DFT results

clean anatase-TiO2(101) slab, N atom (bonded to 3 H, and to Ti of the surface) of intact adsorbed NH3, at a coverage of 0.86/nm² / r2SCAN ΔSCF on r2SCAN+rVV10 geometries (remark: not checked against measurements) / N 1s binding energy shift relative to N bonded to 3 H in gas-phase NH3: 0.36 eV / ΔBE_initial(N 1s) vs. N bonded to 3 H in NH3(g): 2.30 eV / core-hole screening part of the N 1s CLS relative to N coordinated to 3 H in an isolated NH3 molecule: -1.94 eV
SiO2 on Si3N4, N atom (bonded to 1 N at 1.45 Å and 2 Si at 1.69 to 1.73 Å; 2.6 Å from the defect's centre; 5.2 Å into the amorphous Si3N4 from the interface) at interstitial O (charge 0; 2.9 Å into the amorphous Si3N4 from the interface) in a stack / r2SCAN ΔSCF on HSE06 geometries (remark: atoms' shifts narrowly missed their lab check; one small model of the interface; atoms move off their sites) / N 1s BE shift vs. the same atom without the defect: 1.27 eV
F/a-HfO2 at 6.7 F atoms nm⁻², N atom (bonded to N) of intact adsorbed N2O, at a coverage of 0.84/nm² / HSE06 ΔSCF on r2SCAN+rVV10 geometries (remark: not checked against measurements; one small patch, and a learned potential made the glass; the surface is metastable, as it has a lower form; less sure, as electrons probably drifted into a level that the hole pulls down) / N 1s binding energy shift relative to N bonded to N in gas-phase N2O: -0.21 eV
wurtzite gallium nitride (P63mc), defect pair of a N-site vacancy and Cd substituting for Ga (VN–CdGa), charge +2, atom: N with 3 Ga at 1.89 to 1.93 Å and 1 Cd at 2.14 Å, 2.1 Å from the defect / r2SCAN ΔSCF (remark: such values missed their lab check) / ΔEB(N 1s) relative to the perfect crystal: 0.19 eV / initial-state contribution to the N 1s core-level shift relative to the perfect crystal: 0.37 eV / final-state contribution to the N 1s core-level shift relative to the perfect crystal: -0.18 eV
Al2O3 (amorphous, 7.2 surface OH per nm²), N atom (bonded to 2 C and Zr, and to Al of the surface) of intact adsorbed Zr(NMe2)4, at a coverage of 0.45/nm² / HSE06 ΔSCF on r2SCAN+rVV10 geometries (remark: not checked against measurements; one small patch, and a learned potential made the glass; the surface is metastable, as it has a lower form; at best metastable, as a reacted form is lower) / N 1s BE shift vs. N bonded to 2 C and Zr in TDMAZ vapor: 0.54 eV
Si4O5N2 film on the Si(001) substrate, N atom (bonded to 3 Si at 1.70 to 1.74 Å; 2.4 Å from the defect's centre; 2.1 Å into the amorphous Si4O5N2 from the interface) at a Si dangling bond (backed by two N and one O) with added Cl (charge 0; 2.3 Å into the amorphous Si4O5N2 from the interface) in a stack / HSE06 ΔSCF (remark: atoms' shifts narrowly missed their lab check; one small model of the interface) / nitrogen 1s binding energy minus its average over the interior of the amorphous Si4O5N2 lacking the defect: -0.20 eV
Ta2O5 (amorphous, 4.7 surface OH per nm²), N atom (in C9H24N3Zr; bonded to 2 C and Zr; N-C 1.45 to 1.46 Å, N-Zr 2.07 Å) of the adsorbed product of the step O-H* + Zr(NEtMe)4 → O-Zr(NEtMe)3* + HNEtMe, at a coverage of 0.79/nm² / PBEsol ΔSCF on r2SCAN+rVV10 geometries (remark: not checked against measurements; one small patch, and a learned potential made the glass; the surface is metastable, as it has a lower form; the product may have lower forms) / N 1s binding energy minus that of N bonded to 2 C and Zr in gas-phase Zr(NEtMe)4: -0.67 eV
AlN(10-10) with 1 ML of OH on Al and 1 ML of H on N (1 ML = one per top-layer atom of that element), N atom (in C8H25HfN4; bonded to H, 2 C and Hf) of reacted Hf(NMe2)4 (split into C6H18HfN3 (on O) and C2H7N (with H from the slab, with no bond to the surface)), at a coverage of 1.08/nm² / r2SCAN ΔSCF on r2SCAN+rVV10 geometries (remark: not checked against measurements; the surface is metastable, as it has a lower form; other products may be lower) / shift of the nitrogen 1s binding energy from that of nitrogen bonded to 2 C and one Hf in tetrakis(dimethylamino)hafnium vapour: 1.23 eV / initial-state N 1s binding energy shift (vs. N bound to 2 C and Hf in gaseous TDMAH): 1.53 eV / final-state relaxation part of the N 1s chemical shift relative to N bonded to 2 C and one Hf in an isolated Hf(NMe2)4 molecule: -0.30 eV